Computed values

Task: estimate the r2SCAN result for a neutral hafnium-site vacancy (V_{Hf}) in cubic PtFe4Hf (space group F-43m) (24-atom supercell, elemental reference states).
Answer: energy of formation 4.0 eV

Task: estimate the SG4 result for the (010) surface of Lu2S2Te (space group Immm) (13.1 Å film).
Answer: computed direct gap Eg,dir 1.850 eV